crystal, space group, system, theory, remark, electron effective mass m* [m0]
Ag1 Rb1 S2 Zn1, "C2/c, monoclinic", -, GGA-PBEsol, -, 0.19
Ga2 S5, "I4/m, tetragonal", -, r²SCAN, doubtful, 0.35
Cu1 S3 Sc1 Sn1, "P2_1/m, monoclinic", -, GGA-PBEsol, -, 0.56
Mg2 O6 Ti1 Zr1, "C2/m, monoclinic", -, r2SCAN+D3(BJ)-ATM, doubtful, 1.00
Ca1 O6 Sr2 W1, "C2/m, monoclinic", -, GGA-PBEsol, -, 0.94
Al4 As2 Ga1 Sb3, "R3m, rhombohedral", -, HSE, -, 0.10
Cs1 Li1 S2 Sn1, "C2/m, monoclinic", -, r2SCAN+D3(BJ)-ATM, -, 0.46
Al3 As2 B1 P2, "Pmm2, orthorhombic", -, GGA-PBEsol, -, 0.35
Ge1 Na1 Sb1, "R3m, rhombohedral", -, r²SCAN, doubtful: the gap is so narrow that the bands may be inverted, 0.25
P2 Pb1 Te4, "R-3m, rhombohedral", -, DFT-LDA, -, 0.09
Ag1 Al1 Ga4 Se8, "P-42m, tetragonal", -, r2SCAN+SOC, -, 0.17
As2 Cd3 O8, "P-1, triclinic", -, r²SCAN, -, 0.31
InGa3TeSe3, Cm, -, r2SCAN+D3(BJ), -, 0.15
LiTl4Br3I2, C2/m, -, rev-vdW-DF2, -, 0.48
As1 Au1 O5 Zr1, "C2/c, monoclinic", -, HSE, -, 0.61
Cd1 P1 Sb3 Si2 Zn1, "P1, triclinic", -, r²SCAN, -, 0.20
Cu2CaGeS4, I-42m, -, r²SCAN, doubtful, 0.74
Bi3 O2 S4 Sb1, "Cm, monoclinic", -, r2SCAN+D3(BJ)-ATM, -, 0.43
CdZnAl4O8, F-43m, -, r²SCAN, -, 0.35
As1 Cs1 K1 Mg2 Sb1, "Imm2, orthorhombic", -, DFT-LDA, -, 0.14
Ga2Al3As5, Cm, -, DFT-LDA, doubtful, 0.08
In1 O3 Sc1, "R32, rhombohedral", -, vdW-DF, -, 0.37
B2 N1 P1, "P-4m2, tetragonal", under biaxial strain of +1.6% in the (001) plane, LAK, -, 0.36
Cs1 Cu1 Se1, "Cmcm, orthorhombic", -, PBEsol+U, -, 0.36
Pb3 Sn1 Te4, "C2/m, monoclinic", -, HSE, doubtful, 0.14
AlB2N2P, I-4m2, -, GGA-PBEsol, -, 0.33
Ge1 O8 Se2 Tl2, "R-3m, rhombohedral", -, r²SCAN, -, 0.61
Ba1 Br1 Ca1 P1, "R3m, rhombohedral", -, GLLB-SC, -, 0.54
Cd2 Mn1 Te3, "P6_3mc, hexagonal", -, r²SCAN, not the ground state, 0.10
Cs2PdS2, Immm, -, mBEEF, -, 1.48
Bi1 Nb1 O4, "Cmc2_1, orthorhombic", -, HISS, doubtful, 0.94
Ba1 Ra1 Se2, "R-3m, rhombohedral", -, GGA-PBEsol, -, 0.41